DFT-r2SCAN run on hexagonal ordered LaAg₃Al₀.₅Ga₁.₅ (No. 187) finished: single-crystal elastic constant C33 = 134.8 GPa, single-crystal elastic constant C44 = 38.25 GPa, Hill-averaged Poisson ratio = 0.357, longitudinal acoustic velocity (polycrystalline average) = 3.903 km s⁻¹, shear sound speed (polycrystalline) = 1.840 km s⁻¹, elastic-constant Debye temperature T_D = 225.8 K
DFT-r2SCAN run on Rb2ZrCl2Br4 (C2/m) (remark: doubtful) finished: hole conductivity effective mass (directional harmonic mean) = 1.910 m₀